DFT results

tungsten mononitride (WN) [Pm-3m], Cl at a vacancy trap on the N sublattice, 4 W and 8 N around the chlorine atom; r²SCAN; Cl LVM energy (lowest of 3 modes, fixed host) 17 meV; ħω_2 of Cl in the frozen host (ω_1 ≤ ω_2 ≤ ω_3) 57 meV; highest of the three localised-mode energies of chlorine (frozen host) 57 meV
subsurface interstitial N in stepped Ir(211), least strongly bound atom of the N adlayer (5.5 nm⁻², 4 per cell), lowest-energy site at a depth of up to 2.15 Å, other adatoms remaining on the surface; rev-vdW-DF2; frozen-host frequency of the lowest-lying of the three vibrational modes of the nitrogen atom 513 cm⁻¹; median of the three nitrogen vibration frequencies in the rigid-lattice approximation 562 cm⁻¹; highest of the three N normal-mode frequencies in a rigid host 751 cm⁻¹
monoclinic zirconium(IV) oxide, N_O–Y_Zr, charge +3, spin 1/2, on the O site with 3 Zr at a mean 2.09 Å, about C1 symmetry, nucleus: Zr with 6 O at 2.07 to 2.20 Å and 1 N at 2.42 Å, 2.42 Å from the atom with the most spin; DD-PBE0 on HSE06 geometries; C_Q(⁹¹Zr) -48.3 MHz; spin density integrated over the atom's Voronoi cell -0.004 electrons
zirconium(IV) carbide (ZrC) [Fm-3m], Sn diffusion via vacancies, substitutional on the C site, paired with V_C; PBEsol on r²SCAN geometries (remark: not checked against measurements); solute–vacancy binding enthalpy at 0 K (positive when the pair is bound) 0.19 eV
reaction Pt(acac)2(g) + 3/2 SiH4(g) → Pt(s) + 3/2 SiH3OC(CH3)(CHC(CH3)(O))(g) + 1/2 CH3C(CH2)OH(g) + 1/4 C2H4(g) + 1/2 HCHO(g), acac: acetylacetonate; r²SCAN+rVV10//rev-vdW-DF2 (remark: this method missed its lab check, putting depositions too far uphill); ΔE_rxn (electronic) -1.17 eV; ΔG at 200 °C with each gas at 1 bar -1.54 eV; ΔG at 300 °C with each gas at 1 bar -1.63 eV; ΔG at 400 °C with each gas at 1 bar -1.72 eV
sphalerite (zinc monosulfide), Ag_Zn–V_Zn, charge -1, atom: S with 1 S at 2.15 Å and 2 Zn at 2.38 Å, 1.8 Å from the defect; r²SCAN; ground-state Bader charge of S -0.46 e; Δq_Bader(S) relative to the pristine bulk 0.48 e
rhombohedral Bi2Te3 [R-3m], interstitial Zn; r²SCAN+rVV10; Bader charge of the Zn atom in charge state +2 0.56 e
the reactant complex of the gas-phase silylation MoO2(acac)2 + SiHCl3 → MoO2(SiCl3)(acac) + Hacac, singlet; Hacac: acetylacetone (enol), acac: acetylacetonate; PBE0-D3(BJ)//ωB97X-D3(BJ) (remark: not checked against measurements); enthalpy minus the summed enthalpies of the isolated reactants, all at 298 K -27.2 kJ/mol
fluorinated w-ZnO(10-10), 11.9 F nm⁻², C atom (in C5HF6O2; bonded to H and 2 C) of reacted hexafluoroacetylacetone (enol) (split into C5HF6O2 (on Zn) and H (on O)), adsorbed at a surface density of 0.75 × 10¹⁴ per cm²; r²SCAN+rVV10 (remark: the surface is metastable, as it has a lower form; other products may be lower); d_C-H 1.08 Å; d_min(C–C) 1.39 Å; maximum C–C bond length 1.40 Å; height above the topmost non-hydrogen atom of the adsorbate-free surface 1.3 Å
zinc-blende GaAs [F-43m], Ga on As's site next to Zn on Ga's site, charge 0, spin 1/2, about Cs symmetry, nucleus: As with 4 Ga at 2.45 to 2.46 Å, 4.02 Å from the atom with the most spin, mean of 2 alike; PBEsol on HSE06 geometries (remark: probably depends on the cell's size; the isotropic part lacks core polarization; in a test radical the isotropic part was over 25% off the all-electron value); ⁷⁵As isotropic hyperfine coupling constant a_iso 24.3 MHz; ⁷⁵As anisotropic HFCC (A∥ − A_iso)/2 20.8 MHz
EtSH adsorbed on hydroxylated tetragonal SrTiO3(001), SrO-ended, with 3.3 OH that bridge two Sr and 3.3 lattice OH per nm², intact molecule, surface coverage 0.83 nm^-2; RPBE-D3//r²SCAN+rVV10 (remark: not checked against measurements; the real surface's reconstruction is left out; the surface is metastable, as it has a lower form; at best metastable, as a reacted form is lower in r2SCAN+rVV10); adsorption energy, defined as E(adsorbate/surface) − E(surface) − E(free adsorbate) -0.76 eV
dipalladium silicide (Pd2Si) [P-62m], (10-10)-oriented surface, Fe2P-type structure, 16.8 Å slab, relaxed in the 1×1 cell, cut between atomic planes 1.49 Å apart, with Pd and Si outermost on one side and Pd on the other, on the side cut with Pd outermost, for the Si atom 1.79 Å below the outermost atom; r²SCAN (remark: may depend on the slab's thickness; the slab may have begun to change phase, so it may depend on the thickness); out-of-plane displacement Δz from the bulk site (positive outward) 0.15 Å; in-plane displacement from the bulk position 1.75 Å; Bader charge 1.02 e; shortest Si-Pd interatomic distance 2.348 Å